At the PBEsol on HSE06 geometries level, an Au substitutional paired with a S substitutional in Si (charge +1, spin 1, about C3v symmetry, nucleus: Si with 4 Si at 2.33 to 2.36 Å, 3.81 Å from the atom with the most spin, mean of 3 alike) (remark: the ground state is unsure; the isotropic part lacks core polarization) shows an isotropic ²⁹Si hyperfine parameter A_iso of 1.90 MHz and an anisotropic ²⁹Si hyperfine constant b (A∥ = a + 2b) of -0.54 MHz. At the DFT-HSE06 level, a Ti-on-Si substitution paired with an interstitial O atom in 4H-CSi (4H polytype, charge +1, spin 1/2, on the quasi-cubic site of Si, about Cs symmetry, nucleus: Si with 1 O at 1.69 Å and 3 C at 1.83 to 1.86 Å, 2.67 Å from the atom with the most spin) (remark: the isotropic part lacks core polarization) shows an isotropic ²⁹Si hyperfine parameter A_iso of -20.2 MHz and an anisotropic ²⁹Si hyperfine constant b (A∥ = a + 2b) of -3.93 MHz.